- HfO$_2$(-111) (monoclinic, fluorinated, F coverage 18.3 nm⁻²), surface O atom (bonded to 3 Hf; 3.2 Å below the adsorbate-free surface's top heavy atom; one of 3 alike) beside intact adsorbed HfCp(NMe2)3, surface concentration Γ = 0.76 nm⁻²: PBEsol ΔSCF on r2SCAN+rVV10 geometries (remark: its lab check passed, but had no case like this; the surface is metastable, as it has a lower form; a bond of the surface opens) core-level O 1s binding energy (from the vacuum level of the adsorbate-free surface, calibrated to one measured line) 537.54 eV, core-level O 1s binding-energy shift (relative to the substrate's own line) -0.29 eV